DFT results

crystal	space group	method	result
SrMgAgZn2	#44	r2SCAN	unscreened plasma energy of free electrons 5.98 eV; least unscreened plasma energy over polarisations 5.57 eV; lowest plasmon 9.70 eV; plasmonic quality −ε1/ε2 at 633 nm 2.6; sunlight absorbed by an opaque piece 23 %; daylight through a 10 nm film 44 %
NiRhSi2	#99	r2SCAN	field gradient Vzz (Ni) -1.12 ×10²¹ V/m²; field gradient's asymmetry (Ni) 0.00; quadrupole coupling size (Ni) 4.38 MHz; highest NQR line (Ni) 2.19 MHz; field gradient Vzz (Rh) -4.38 ×10²¹ V/m²; field gradient's asymmetry (Rh) 0.00